At the HSE06 on r2SCAN geometries level, an O atom (bonded to 2 In and 1 Ga; 3.74 Å from the defect) at interstitial H (charge -1; as a hydroxyl; nearest metals Ga at 2.3 Å, Zn at 2.5 Å, In at 2.7 Å, In at 2.8 Å and Zn at 2.8 Å) in amorphous In-Ga-Zn oxide (In:Ga:Zn = 2:1:1) (remark: such values missed their lab check; a learned potential made the glass; it may ionize in a larger cell; metals trap two of the electrons, and in HSE06 such forms are almost never as stable as charge +1; includes a lasting rearrangement of the glass) shows a ¹⁷O NMR quadrupolar coupling parameter C_Q of 4.42 MHz.
At the HSE06 (relaxed in HSE06) level, O interstitial in amorphous In-Zn-O (In:Zn = 5:1) (at a site where it rests at charge 0 as a peroxide ion, with O bonded to In at 2.16 Å, In at 2.24 Å, and O bonded to In at 2.16 Å, In at 2.28 Å, Fermi level at the conduction band minimum, against ½O2) (remark: a learned potential made the glass; not checked against measurements, and a related check on crystals missed; one site in one model) shows an E_form, charge state 0 of 0.60 eV.
At the B2GP-PLYP-D3(BJ)//ωB97X-D3(BJ) level, the gas-phase dissociation Hhfac → CF3C(O)CHC(CF2)OH + F (parent molecule: hexafluoroacetylacetone (enol)) (remark: not checked against measurements) shows a ΔE_diss(0 K) of 4.81 eV.
According to RPBE on rescaled rev-vdW-DF2 geometries, Pt_Ru in Ru(10-10) (site depth 3.0 Å) (remark: the same calculation in rev-vdW-DF2 missed its lab check on pure metals) has a Pt-for-Ru substitution energy vs. solid platinum and ruthenium of 0.12 eV and an impurity segregation energy, E(this site) − E(same site type 4.6 Å deep) of 0.19 eV.
At the r2SCAN-D4//ωB97X-D3(BJ) level, the gas-phase dissociation GaH(OiPr) → GaH + OiPr (remark: not checked against measurements) shows a ΔE_diss(0 K) of 2.49 eV.
According to DD-PBE0, H_O (one H on an O site) in amorphous In-Ga-Zn oxide with In:Ga:Zn = 2:3:1 (remark: a learned potential made the glass; not checked against measurements; leaves out levels buried in the valence band; some of its traps are shallow in r2SCAN, and may ionise in a larger cell) has a standard deviation across sites of the occupied Kohn–Sham defect state energy, in the -1 charge state of 0.43 eV.
According to PBEsol, the band of the C-H stretch of CH3 bonded to N (the 3rd highest in wavenumber of 3 such; 2 modes per cell) at the reacting site after the step N-H* + Hf(NEtMe)4 → N-Hf(NEtMe)3* + HNEtMe on NH2/H-terminated AlN(10-10) (one NH2 on each surface Al, one H on each surface N) (0.9 nm² cell) (remark: not checked against measurements; the product may have lower forms; rough, from few k-points) has a sum of the two in-plane components of the infrared intensity per cell of 320 km/mol.
At the rev-vdW-DF2 level, TaF5 adsorbed on N-terminated ε-TaN(10-11) (remark: this method missed its lab check; some starts fell apart, so it may be short-lived) shows an adsorption energy E_ads (negative = bound) of -3.34 eV and a ΔEf (vs. Ta(s), HF(g), H2(g)) of -8.66 eV.
At the ωB97X-D3(BJ) level, the transition state of the gas-phase protolysis Ru(EtCp)2 + HCl → Ru(EtCp)Cl + EtCpH (singlet path; EtCpH: 1-ethylcyclopentadiene) shows an interatomic distance R(Ru-C) of the cleaving bond of 2.17 Å, a Ru–C Mayer BO (bond being broken) of 2.07, an interatomic distance R(H-Cl) of the cleaving bond of 2.12 Å, a H–Cl Mayer BO (bond being broken) of 0.17, a Ru···Cl separation in the nascent bond of 3.29 Å and a Ru–Cl Mayer bond order (forming bond) of 0.21.
At the one-shot HSE06 on r2SCAN+rVV10 orbitals and geometries level, the 5-cation-layer free-standing (001) slab of α-PbO2-structured SnO2 (Pbcn) (indexed on a 4.7 × 5.7 × 5.2 Å cell, bare) (remark: not checked against measurements; the k-mesh can miss a band edge) shows an IP (average of both sides) of 8.39 eV.
At the ωB97X-D3(BJ) level, gaseous MgCl(NCO)⁺ (doublet, cation of: chloro(isocyanato)magnesium) shows a Hirshfeld charge of the magnesium atom of 0.93 e, a Hirshfeld charge of the chlorine atom of -0.27 e, a Hirshfeld charge on the isocyanato ligand of 0.34 e, an integrated spin density on the Mg atom (Hirshfeld partitioning) of 0.02, an integrated spin density on the Cl atom (Hirshfeld partitioning) of 0.00 and a Hirshfeld spin population on the isocyanato ligand of 0.98.
According to r²SCAN, a Zn atom (bonded to 5 O; 3.69 Å from the defect) at an O vacancy holding two H (charge +2; as one H on metal and a hydroxyl; the missing O was bonded to 3 In and 1 Ga; nearest metals In at 2.1 Å, In at 2.2 Å, Ga at 2.3 Å, In at 2.4 Å and Ga at 3.4 Å) in glassy InGaZnO4 (remark: not checked against measurements; a learned potential made the glass; without the cell's charged background, about 0.2 eV higher per unit of positive charge; with the core hole its sign may differ) has an initial-state zinc 1s core-electron binding energy minus its mean value in the film without defects of 0.11 eV and an initial-state Zn 1s core-level shift (CLS) from the same atom's binding energy in the pristine structure of 0.19 eV.